DFT results

Within PET-OMat-S (machine-learned potential), cubic ZrCo2Zn intermetallic (Fm-3m) is found to have a bulk modulus of 151 GPa.
Within r²SCAN, monoclinic CdSnAsSb (Cc) (+2% axial strain in the [001] direction) is found to have an energy relative to the unstrained cell of 2.306 meV/atom and a uniaxial stress, positive in tension of 1.218 GPa.